DFT results

With r2SCAN on HSE06 geometries, we obtain for N on C's site next to O on C's site in 4H-SiC (P63mc) (4H polytype, charge 0, spin 1/2, on the hexagonal site of C and the quasi-cubic site of C, about Cs symmetry, nucleus: N with 3 Si at 1.78 to 1.79 Å, part of the defect, 2.73 Å from the atom with the most spin) (remark: this charge is never the stable one) a quadrupole coupling eQVzz/h of ¹⁴N of -2.07 MHz and a net spin on the atom (in its Voronoi cell) of 0.077 electrons.

With r2SCAN on HSE06 geometries, we obtain for a vacancy–Ge defect pair (v_{N}–Ge_{Si}) in β-Si3N4 (charge 0, spin 1/2, on the N site with 3 Si at a mean 1.73 Å, about Cs symmetry, nucleus: N with 3 Si at 1.72 to 1.73 Å, 1.72 Å from the atom with the most spin, mean of 2 alike) a quadrupole coupling eQVzz/h of ¹⁴N of -2.22 MHz and a net spin on the atom (in its Voronoi cell) of 0.044 electrons.

Calculations on a vacancy of B next to a vacancy of N in BN (F-43m) (charge +1, spin 1/2, about Cs symmetry, nucleus: N with 4 B at 1.56 to 1.58 Å, 2.44 Å from the atom with the most spin, mean of 2 alike) with r2SCAN on HSE06 geometries yield a quadrupole coupling eQVzz/h of ¹⁴N of 0.24 MHz and a net spin on the atom (in its Voronoi cell) of 0.039 electrons.

Calculations on Al-site B (B_{Al}) in 2H-AlN (charge +1, spin 1/2, about Cs symmetry, nucleus: N with 1 B at 1.53 Å and 3 Al at 1.96 to 1.98 Å, 3.21 Å from the atom with the most spin, mean of 2 alike) with r2SCAN on HSE06 geometries yield a quadrupole coupling eQVzz/h of ¹⁴N of -1.30 MHz and a net spin on the atom (in its Voronoi cell) of 0.017 electrons.

With r2SCAN on HSE06 geometries, we obtain for a N–H defect pair (N_{i}–H_{i}) in hexagonal GaN (charge +1, spin 1/2, about C1 symmetry, nucleus: N with 1 H at 1.03 Å, 1 N at 1.34 Å and 2 Ga at 1.97 to 1.99 Å, part of the defect, 1.34 Å from the atom with the most spin) a quadrupole coupling eQVzz/h of ¹⁴N of 2.96 MHz and a net spin on the atom (in its Voronoi cell) of 0.165 electrons.

Calculations on N-site C (C_{N}) in sinoite (Si2N2O) (charge 0, spin 1/2, about C1 symmetry, nucleus: N with 3 Si at 1.72 to 1.73 Å, 2.82 Å from the atom with the most spin) with r2SCAN on HSE06 geometries yield a quadrupole coupling eQVzz/h of ¹⁴N of -2.05 MHz and a net spin on the atom (in its Voronoi cell) of 0.034 electrons.

With r2SCAN on HSE06 geometries, we obtain for a N interstitial (N_{i}) in monoclinic ZrO2 (P2_1/c) (charge +2, spin 1/2, about C1 symmetry, nucleus: N with 2 O at 1.35 to 1.36 Å and 3 Zr at 2.41 to 2.93 Å, part of the defect and with the most spin) a quadrupole coupling eQVzz/h of ¹⁴N of 5.13 MHz and a net spin on the atom (in its Voronoi cell) of 0.653 electrons.

Calculations on a N–H defect pair (N_{i}–H_{i}) in monoclinic HfO2 (P2_1/c) (charge -1, spin 1/2, about C1 symmetry, nucleus: N with 1 H at 1.01 Å and 3 Hf at 2.21 to 2.32 Å, part of the defect and with the most spin) with PBEsol on HSE06 geometries (remark: this charge is never the stable one; the sign means little, as η is near 1) yield a quadrupole coupling eQVzz/h of ¹⁴N of -2.51 MHz.